Simulation summary

| formula | case | functional | remark | result |
|---|---|---|---|---|
| dimerized Si(100)-(2×1) with one terminal Si-Cl bond per dimer atom | etch step (*Si)2(*SiCl)SiCl + CF3(g) → (*Si)2SiCl(CF3) + *SiCl• (CF3• breaking the Si-Si dimer bond), computational cell spanning 1.18 nm² in the surface plane | transition-state theory on HSE06-D3(BJ)//r²SCAN+rVV10 | this method missed its lab check on barriers; a lower path may exist; semilocal DFT tends to lower or remove radicals' barriers | log10(r/s⁻¹) for barrier crossing per vacant site from the gas at 1 Torr and 25 °C -13.0; log10(r/s⁻¹) for barrier crossing per vacant site from the gas at 1 Torr and 250 °C -6.8; log10(r/s⁻¹) for barrier crossing per vacant site from the gas at 1 Torr and 600 °C -3.3; log10 of the forward rate constant (s⁻¹) at 25 °C, starting from the adsorbed reactant -4.7; log10 of the forward rate constant (s⁻¹) at 250 °C, starting from the adsorbed reactant 2.0 |
| Ge(110):H (1 H per top Ge) | etch step (*Ge)(*GeH)2GeF + HCl(g) → (*GeH)2GeClF + *GeH (HCl breaking the Ge-Ge back bond), computational cell spanning 1.36 nm² in the surface plane | transition-state theory on HSE06-D3(BJ)//r²SCAN+rVV10 | r2SCAN+rVV10 missed its lab check on barriers | log10(r/s⁻¹) for barrier crossing per vacant site from the gas at 1 Torr and 25 °C -22.8; log10(r/s⁻¹) for barrier crossing per vacant site from the gas at 1 Torr and 250 °C -11.6; log10(r/s⁻¹) for barrier crossing per vacant site from the gas at 1 Torr and 600 °C -5.5; log10 of the forward rate constant (s⁻¹) at 25 °C, starting from the adsorbed reactant -18.6; log10 of the forward rate constant (s⁻¹) at 250 °C, starting from the adsorbed reactant -5.3; log10 of the forward rate constant (s⁻¹) at 600 °C, starting from the adsorbed reactant 1.8 |
| (101) face of α-cristobalite (SiO$_{2}$) bearing 4.9 single silanols (≡Si–OH) per square nanometre | reaction O-H* + Si3H8 → O-SiH2(SiH3)* + SiH4 (first ligand exchange), calculated in a cell of 1.63 square nanometers | transition-state theory on HSE06-D3(BJ)//r²SCAN+rVV10 | r2SCAN+rVV10 missed its lab check on barriers | log10(r/s⁻¹) per free site from the gas at 1 Torr and 100 °C -15.8; log10(r/s⁻¹) per free site from the gas at 1 Torr and 200 °C -12.4; log10(r/s⁻¹) per free site from the gas at 1 Torr and 300 °C -10.2; log10(r/s⁻¹) per free site from the gas at 1 Torr and 400 °C -8.6; log_10 k(100 °C) for barrier crossing by the adsorbed reactant (k in s⁻¹) -11.9; log_10 k(200 °C) for barrier crossing by the adsorbed reactant (k in s⁻¹) -6.9 |
| (0001) surface of α-Al$_{2}$O$_{3}$, hydroxylated with 15.3 bridging OH per nm² | reaction O-Al(OMe)2* + H2O → O-Al(OH)(OMe)* + MeOH (co-reactant's ligand exchange; following O-H* + Al(OMe)3 → O-Al(OMe)2* + MeOH; the grafted Al is bonded to one O and two OH of the surface), calculated in a cell of 1.37 square nanometers | transition-state theory on RPBE//r²SCAN+rVV10 | r2SCAN+rVV10 missed its lab check on barriers | log10(r/s⁻¹) per free site from the gas at 1 Torr and 100 °C -1.5; log10(r/s⁻¹) per free site from the gas at 1 Torr and 200 °C -0.8; log10(r/s⁻¹) per free site from the gas at 1 Torr and 300 °C -0.3; log10(r/s⁻¹) per free site from the gas at 1 Torr and 400 °C 0.1 |
| F/NH-terminated β-Si$_{3}$N$_{4}$(0001) (6.0 F/nm², 6.0 NH/nm²) | etch step (*N)2SiF2 + HCl(g) → (*N)SiClF2 + *NH (HCl breaking the Si-N back bond; once the site has reacted with 1 HF; the site also has a dative bond to *NH2), computational cell spanning 1.50 nm² in the surface plane | transition-state theory on rev-vdW-DF2//r²SCAN+rVV10 | r2SCAN+rVV10 missed its lab check on barriers | log10(r/s⁻¹) for barrier crossing per vacant site from the gas at 1 Torr and 25 °C -30.0; log10(r/s⁻¹) for barrier crossing per vacant site from the gas at 1 Torr and 250 °C -16.4; log10(r/s⁻¹) for barrier crossing per vacant site from the gas at 1 Torr and 600 °C -9.0; log10 of the forward rate constant (s⁻¹) at 25 °C, starting from the adsorbed reactant -25.4; log10 of the forward rate constant (s⁻¹) at 250 °C, starting from the adsorbed reactant -9.7; log10 of the forward rate constant (s⁻¹) at 600 °C, starting from the adsorbed reactant -1.4 |
| clean 4H-SiC(11$\bar{2}$0) | etch step CHF3(g) → CF2 (on 1 C and 1 Si) + F (on 1 Si) + H (on 1 C) (CHF3 breaking its C-F bond), simulation cell with a 1.07 nm² cross-section parallel to the surface | transition-state theory on HSE06-D3(BJ)//r²SCAN+rVV10 | not checked against measurements; other bonds change too | log10(rate/s⁻¹) per free site, from the gas at 1 Torr and 25 °C 4.6; log10(rate/s⁻¹) per free site, from the gas at 1 Torr and 250 °C 3.4; log10(rate/s⁻¹) per free site, from the gas at 1 Torr and 600 °C 3.0; base-10 logarithm of the forward rate constant in s⁻¹ at 25 °C, with the adsorbed state as the initial state 9.2; base-10 logarithm of the forward rate constant in s⁻¹ at 250 °C, with the adsorbed state as the initial state 10.6; base-10 logarithm of the forward rate constant in s⁻¹ at 600 °C, with the adsorbed state as the initial state 11.4 |
| InP (111)A (clean, 2x2 reconstruction) | reaction H2O(g) → OH* + H* (dissociative adsorption; OH goes to the In atom and H to the P atom) at two bonded surface atoms (bare In and bare P), cell cross-section 1.80 nm² parallel to the surface | transition-state theory on RPBE//r²SCAN+rVV10 | r2SCAN+rVV10 missed its lab check on barriers | log10(rate/s⁻¹) per free site from the gas at 1 Torr, 400 °C -3.7; log10(rate/s⁻¹) per free site from the gas at 1 Torr, 550 °C -2.5; log10(rate/s⁻¹) per free site from the gas at 1 Torr, 700 °C -1.6 |
| (11$\bar{2}$0) face of alpha-AlF$_{3}$ | ligand transfer F* + SiCl2(CH3)2 → Cl* + SiFCl(CH3)2, which hands Cl to a top Al atom (originally bonded to 5 F), simulation cell with a 1.39 nm² cross-section parallel to the surface | transition-state theory on RPBE//r²SCAN+rVV10 | r2SCAN+rVV10 missed its lab check on barriers | log10(rate/s⁻¹) per free site, from the gas at 1 Torr and 150 °C -10.2; log10(rate/s⁻¹) per free site, from the gas at 1 Torr and 250 °C -8.4; log10(rate/s⁻¹) per free site, from the gas at 1 Torr and 350 °C -7.2 |
| amorphous Si$_{2}$N$_{2}$O terminated with 1.7 NH$_{2}$, 3.4 OH and 3.4 NH groups per nm² | etch step (*N)(*O)2Si(NH2) + HCl(g) → (*O)2SiCl(NH2) + *NH (HCl breaking the Si-N back bond), attack on the 1.72 Å bond of the Si with pre-reaction bonds to O (1.63, 1.64 Å) and N (1.71, 1.72 Å), in a cell of 1.18 nm² | transition-state theory on HSE06-D3(BJ)//r²SCAN+rVV10 | r2SCAN+rVV10 missed its lab check on barriers; its edge-sharing tetrahedra may be unusually reactive; one patch of a glass that a learned potential made; one site of one small amorphous model; the surface is metastable, as it has a lower form | log10(r/s⁻¹) for barrier crossing per vacant site from the gas at 1 Torr and 250 °C -3.8; log10(r/s⁻¹) for barrier crossing per vacant site from the gas at 1 Torr and 600 °C -1.3 |
| unpassivated monoclinic WO$_{3}$(001) surface | reaction WF6 → WF5* + F* (dissociative adsorption), cell cross-section 1.08 nm² parallel to the surface | transition-state theory on rev-vdW-DF2//r²SCAN+rVV10 | r2SCAN+rVV10 missed its lab check on barriers | log10(rate/s⁻¹) per free site from the gas at 1 Torr, 100 °C -2.4; log10(rate/s⁻¹) per free site from the gas at 1 Torr, 200 °C -1.9; log10(rate/s⁻¹) per free site from the gas at 1 Torr, 300 °C -1.5; log10(rate/s⁻¹) per free site from the gas at 1 Torr, 400 °C -1.3; base-10 logarithm of the rate constant (s⁻¹) at 100 °C, with the adsorbed state as the initial state 3.5; base-10 logarithm of the rate constant (s⁻¹) at 200 °C, with the adsorbed state as the initial state 5.1 |
| clean (110) facet of In$_{0.5}$Ga$_{0.5}$As | etch step CH3F(g) → CH3 (on 1 As) + F (on 1 Ga) (CH3F breaking its C-F bond), computational cell spanning 1.46 nm² in the surface plane | transition-state theory on HSE06-D3(BJ)//r²SCAN+rVV10 | not checked against measurements; the alloy is an ordered stand-in | log10(r/s⁻¹) for barrier crossing per vacant site from the gas at 1 Torr and 25 °C -5.5; log10(r/s⁻¹) for barrier crossing per vacant site from the gas at 1 Torr and 250 °C -2.4; log10(r/s⁻¹) for barrier crossing per vacant site from the gas at 1 Torr and 600 °C -0.5; log10 of the forward rate constant (s⁻¹) at 25 °C, starting from the adsorbed reactant -2.7; log10 of the forward rate constant (s⁻¹) at 250 °C, starting from the adsorbed reactant 3.0; log10 of the forward rate constant (s⁻¹) at 600 °C, starting from the adsorbed reactant 6.0 |
| bare (001) face of GaAs with the β-type centered (4×4) reconstruction | reaction CCl4(g) → CCl3* + Cl* (dissociative adsorption) at the two atoms of one dimer (bare As and bare As), site: central dimer of a block, cell area: 1.28 nm² | transition-state theory on r²SCAN+rVV10 | this method missed its lab check on barriers; its electronic state is in doubt; the path was followed in a higher electronic state; the saddle may be that of another motion | log10(rate/s⁻¹) per free site from the gas at 1 Torr, 400 °C -3.0; log10(rate/s⁻¹) per free site from the gas at 1 Torr, 550 °C -1.8; log10(rate/s⁻¹) per free site from the gas at 1 Torr, 700 °C -1.0; base-10 logarithm of the rate constant (s⁻¹) at 400 °C, with the adsorbed state as the initial state 4.8; base-10 logarithm of the rate constant (s⁻¹) at 550 °C, with the adsorbed state as the initial state 6.4; base-10 logarithm of the rate constant (s⁻¹) at 700 °C, with the adsorbed state as the initial state 7.4 |
| Si$_{0.5}$Ge$_{0.5}$(100) surface with OH on the Si atom and H on the Ge atom of every dimer, on alternating sides of the dimer row | etch step (*GeH)(*Si)2Si(OH) + HCl(g) → (*GeH)(*Si)2SiCl + H2O(g) (HCl replacing OH), Si site, nearest neighbors before the step: O 1.66 Å, Si 2.35 Å, Si 2.36 Å, Ge 2.47 Å, bond broken: 1.66 Å, cell area: 1.22 nm² | transition-state theory on HSE06-D3(BJ)//r²SCAN+rVV10 with a CCSD(T) cluster correction | r2SCAN+rVV10 missed its lab check on barriers; one random arrangement of the alloy | log10(r/s⁻¹) for barrier crossing per vacant site from the gas at 1 Torr and 25 °C -8.6; log10(r/s⁻¹) for barrier crossing per vacant site from the gas at 1 Torr and 250 °C -3.9; log10(r/s⁻¹) for barrier crossing per vacant site from the gas at 1 Torr and 600 °C -1.3; log10 of the forward rate constant (s⁻¹) at 25 °C, starting from the adsorbed reactant -4.8; log10 of the forward rate constant (s⁻¹) at 250 °C, starting from the adsorbed reactant 2.5; log10 of the forward rate constant (s⁻¹) at 600 °C, starting from the adsorbed reactant 6.3 |
| HfO$_{2}$(001) (monoclinic phase, bare surface) | etch step PF3(g) → F (on 2 Hf) + PF2 (on 1 Hf and 1 O), with the surface's Hf-O parted (PF3 breaking its P-F bond), simulation cell with a 1.06 nm² cross-section parallel to the surface | transition-state theory on rev-vdW-DF2//r²SCAN+rVV10 | not checked against measurements; the surface is metastable, as it has a lower form | log10(rate/s⁻¹) per free site, from the gas at 1 Torr and 600 °C 4.0; base-10 logarithm of the forward rate constant in s⁻¹ at 25 °C, with the adsorbed state as the initial state 11.1; base-10 logarithm of the forward rate constant in s⁻¹ at 250 °C, with the adsorbed state as the initial state 11.6; base-10 logarithm of the forward rate constant in s⁻¹ at 600 °C, with the adsorbed state as the initial state 11.8 |
| clean GaN(10-10) | reaction PH3(g) → PH2* + H* (dissociative adsorption; PH2 goes to the Ga atom and H to the N atom) at two bonded surface atoms (bare Ga and bare N), 1.32 nm² cell | transition-state theory on HSE06-D3(BJ)//r²SCAN+rVV10 | r2SCAN+rVV10 missed its lab check on barriers | log10(rate/s⁻¹) per free site from the gas at 1 Torr, 700 °C 4.0; log10(rate/s⁻¹) per free site from the gas at 1 Torr, 900 °C 3.9; log10(rate/s⁻¹) per free site from the gas at 1 Torr, 1100 °C 3.8; base-10 logarithm of the rate constant (s⁻¹) at 700 °C, with the adsorbed state as the initial state 9.1; base-10 logarithm of the rate constant (s⁻¹) at 900 °C, with the adsorbed state as the initial state 9.8; base-10 logarithm of the rate constant (s⁻¹) at 1100 °C, with the adsorbed state as the initial state 10.3 |